DFT results

Compound & Symmetry & System & Method & Result \\
\hline
AuAg$_{3}$Sn$_{4}$ & P2/m, No. 10 & - & SevenNet-l3i5 (machine-learned potential) & lowest optical phonon at the zone centre (negative if imaginary) 22.30 cm⁻¹ \\
delafossite YCuO$_{2}$ & R-3m, No. 166 & - & DFT-PBEsol & lowest optical phonon at the zone centre (negative if imaginary) 123.1 cm⁻¹; mean electronic relative permittivity 5.027; long-wavelength refractive index (mean over directions) 2.242; birefringence (extraordinary less ordinary index) -0.138 \\
VSi & Cmmm, No. 65 & - & AM05 & lowest optical phonon at the zone centre (negative if imaginary) -60.14 cm⁻¹ \\
HfNb$_{3}$Mo$_{2}$C$_{3}$ & P3m1, No. 156 & - & PET-OMat-S (machine-learned potential) & lowest optical phonon at the zone centre (negative if imaginary) 45.08 cm⁻¹ \\
Sc$_{2}$GaN$_{3}$ & I4/mmm, No. 139 & same cell size and shape as Sc$_{2}$InN$_{3}$ & DFT (LDA) & lowest optical phonon at the zone centre (negative if imaginary) -125.8 cm⁻¹ \\
Ga5P4Sb & I-4 & - & MACE-MPA-0 (machine-learned potential) & lowest optical phonon at the zone centre (negative if imaginary) 88.30 cm⁻¹ \\
PtRu$_{2}$NiSi$_{4}$ & Pm, No. 6 & - & PET-OMat-S (machine-learned potential) & lowest optical phonon at the zone centre (negative if imaginary) 106.1 cm⁻¹ \\
PbSi$_{7}$C$_{8}$ & P3m1, No. 156 & - & MACE-MPA-0 (machine-learned potential) & lowest optical phonon at the zone centre (negative if imaginary) 57.99 cm⁻¹ \\
NaCuSe & P4/nmm, No. 129 & +2.4% [110] uniaxial strain & DFT (r2SCAN) & lowest optical phonon at the zone centre (negative if imaginary) 41.37 cm⁻¹ \\
Ti$_{2}$SiGe & Pmmm, No. 47 & - & DFT (LDA) & lowest optical phonon at the zone centre (negative if imaginary) 81.69 cm⁻¹ \\
In$_{4}$Ga$_{3}$BN$_{8}$ & Pm, No. 6 & - & MACE-MPA-0 (machine-learned potential) & lowest optical phonon at the zone centre (negative if imaginary) -466.9 cm⁻¹ \\
CrFeB8 & C2/m & - & PET-OMat-S (machine-learned potential) & lowest optical phonon at the zone centre (negative if imaginary) 233.5 cm⁻¹ \\